Simulation summary

* Ca6MgCd3In2 (space group I4mm), on the lattice of Ca6MgCd3Al2: SOGGA calculated energy band gap 0.00 eV
* wurtzite BP (space group P6<sub>3</sub>mc, #186), [11-20] axis strained uniaxially by +1.6%: DFT-LDA calculated energy band gap 0.76 eV [expt.: unstrained BP (phase not stated): band gap 2.1 eV (indirect, approximate)]
* ordered BaSrTiTe<sub>3.5</sub>Se<sub>0.5</sub> (space group P1, #1): AM05 calculated energy band gap 1.13 eV
* Cd<sub>2</sub>La<sub>2</sub>Sb<sub>2</sub>N (space group I4/mmm, #139), constrained to the Mg<sub>2</sub>La<sub>2</sub>Sb<sub>2</sub>N lattice: r2SCAN meta-GGA calculated energy band gap 0.00 eV
* cubic CdO2 (space group Pa-3): HSE06 hybrid DFT calculated energy band gap 3.06 eV
* Ti<sub>2</sub>FeIr<sub>2</sub>NiAl<sub>2</sub> (space group P-4m2, #115): HSEsol calculated energy band gap 0.00 eV
* In<sub>2</sub>SnBi<sub>2</sub> (space group C2/m, #12), +1% isotropic strain within the (100) plane: HSE06 hybrid DFT calculated energy band gap 0.00 eV
* TlGaSSe (space group C2/m), +1.5% uniaxial strain along [100]: DD-r²SCANH calculated energy band gap 1.00 eV
* Ga<sub>7</sub>P<sub>3</sub>As<sub>3</sub>Sb (space group R3m, #160), [0001] axis strained uniaxially by +2.4%: HSE06 hybrid DFT calculated energy band gap 0.37 eV
* CsNa2H3 (space group Immm): LMBJ calculated energy band gap 5.12 eV
* ZrVRu<sub>2</sub> (space group P4/mmm, #123): HSE12s calculated energy band gap 0.00 eV
* Cu2InGaO4 (space group Pnnm): HSE06 hybrid DFT calculated energy band gap 2.02 eV